When a (110)-oriented YV₂Al₂₀ surface [#227] (outermost layer 5 Al, subsurface 2 Al and, on the other side, outermost layer YVAl₅, subsurface 5 Al) is calculated with DFT (r2SCAN), the average surface energy is 1.29 J/m^2 and the half the trace of the mean surface stress tensor (tensile positive) is 1.5 N/m.

When a lanthanum substitutional on strontium (LaSr) in Sr₂Bi₂O₂Se₃ [#12] (under the most favorable growth conditions for the defect) is calculated with r2SCAN with HSE06 band edges, the formation energy for E_F in the middle of the band gap is 0.24 eV.

When a (112)-oriented TaTeO₅ surface [#1] (outermost layer O, subsurface O and 2 O and, on the other side, outermost layer O, subsurface O and Te) is calculated with DFT (r2SCAN), the average surface energy is 0.57 J/m^2 and the half the trace of the mean surface stress tensor (tensile positive) is 0.6 N/m.

We ran DFT (r2SCAN) on a (100)-oriented Rh₆Zn₅Si surface [#71] (outermost layer Rh₆Zn₅Si, subsurface Rh₆Zn₅Si) and found that its work function Φ is 4.8 eV.